Simulation summary

At the HSE level, trigonal Pd3ZrSSe4 [P3m1] shows a computed E_gap of 0.00 eV. According to HSE, tetragonal Ca2PdGa3Al4 [P-4m2] has a computed E_gap of 0.00 eV. At the r²SCAN level, orthorhombic CoPdNi3 [Imm2] (+1.2% uniaxial strain along [001]) shows a net magnetization of 0.89 μB per atom. According to HSE, rhombohedral NaLi3Au4Br8 [R-3m] has a cell volume per atom of 29.4 Å3/atom. At the SevenNet-l3i5 (machine-learned potential) level, tetragonal Au2MgZn [P4/mmm] shows a cell volume per atom of 17.2 Å3/atom. At the rev-vdW-DF2 level, Sn2SSe [Pmc21] shows a reciprocal of the direction-averaged inverse hole effective mass of 0.460 mₑ. According to HSE, orthorhombic Rb2SiSb2 [Ibam] has an enthalpy of formation of -0.36 eV atom⁻¹. According to HSE, Ca4P2ClI [R-3m] has a computed smallest direct gap of 2.720 eV.